Calculated properties

| crystal | symmetry | case | method | result |
|---|---|---|---|---|
| NiAs-type vanadium phosphide(10-10) surface | - | 5.4 Å thick film | GGA-PBEsol | work function 4.92 eV |
| rutile zinc difluoride(110) surface | P4<sub>2</sub>/mnm, No. 136 | 13.6 Å thick film | GGA-PBE | electron affinity 5.25 eV |
| In3GaN3As | P3m1 | neutral N vacancy (next to 3 Ga and 1 In), 32-atom cell, from the pure elements | r²SCAN | formation energy 1.80 eV |
| Sb4Se3Te3 | C2/m | sheet, 1 layer | r2SCAN+D3(BJ) | cleavage energy 0.32 J/m² |
| ordered In<sub>0.6</sub>Ga<sub>0.4</sub>As | Imm2, No. 44 | - | SevenNet-l3i5 (machine-learned potential) | shear modulus (Hill average) 24.91 GPa; Young's modulus (Hill average) 64.40 GPa; Poisson's ratio (Hill average) 0.292; Vickers hardness (empirical estimate) 3.762 GPa; longitudinal speed of sound in a polycrystal 4.026 km/s; transverse speed of sound in a polycrystal 2.181 km/s |
| Ru<sub>2</sub>Ni(11-20) surface | P-3m1, No. 164 | 5.3 Å thick film | GGA-PBE | work function 4.51 eV |
| Rh<sub>3</sub>Te<sub>4</sub>(001) surface | C2/m, No. 12 | 11.9 Å thick film | SevenNet-0 (machine-learned potential) | surface energy 0.78 J/m² |
| hexagonal WSi2 | P6422 | (0001) surface, 8.9 Å film | GGA-PBE | surface energy 1.92 J/m² |